1. amorphous InGaZnO₄ with a low mass density of 5.53 g cm⁻³, Zn atom (bonded to 4 O; 3.29 Å from the defect) at an O vacancy holding one H (charge +1; as H on metal; the missing O was bonded to 1 In and 2 Ga; nearest metals Ga at 1.8 Å, Ga at 1.8 Å, In at 2.2 Å, Zn at 3.4 Å and In at 3.4 Å): HSE06 on r2SCAN geometries (remark: such values missed their lab check; a learned potential made the glass) ⁶⁷Zn quadrupolar coupling constant C_Q 16.9 MHz
2. amorphous SiO₂ film surface with an areal OH density of 4.1/nm², reaction CoCp(CO)2 → Co(C5H5)(CO)* + CO (CoCp(CO)2 = dicarbonyl(cyclopentadienyl)cobalt), 1.45 nm² supercell: optB88-vdW//r2SCAN+rVV10 (remark: not checked against measurements; one patch of a glass that a learned potential made; the slab has a lower form) ΔEr for forming the adsorbed products from the non-interacting reactants 1.01 eV, overall energy change of reaction from isolated reactants to isolated products 1.25 eV, ΔE_des (gaseous product) 0.23 eV
3. free-standing (111) slab of polar orthorhombic (Pca21) HfO₂ with 5 cation layers, polarization along c, per 45 Å² cell: 2 H₂O on each side, 1 H⁺ removed from the positive side and added to the negative side: one-shot HSE06 on r2SCAN+rVV10 orbitals and geometries (remark: not checked against measurements; sensitive to the arrangement of H; the k-mesh can miss a band edge) ionization energy at the positive polar face 6.99 eV, ionization energy of the negative polar surface 7.32 eV, P+ surface electron affinity 0.91 eV, depth of the conduction band minimum below the vacuum level of the negative polar face 1.24 eV, calculated energy gap (counting any surface states) 6.08 eV
4. Ru(0001)-(1×1)-H with H in all fcc hollows, C atom (in C4H9O; bonded to 2 H and 2 C; one of 2 alike) of reacted butanal (turned into C4H9O (with H from the slab, on Ru)), surface concentration Γ = 0.99 nm⁻²: r2SCAN ΔSCF on r2SCAN+rVV10 geometries (remark: not checked against measurements; other products may be lower; the hole is probably overscreened in this small cell) core-level C 1s binding-energy shift (relative to C bonded to 2 H and 2 C in gaseous butanal, 1.52 and 1.52 Å from its heavy neighbours, after adding the adsorbate-free surface's work function) -1.24 eV, final-state (screening) part of the C 1s shift (relative to C bonded to 2 H and 2 C in gaseous butanal, 1.52 and 1.52 Å from its heavy neighbours, after adding the adsorbate-free surface's work function) -1.65 eV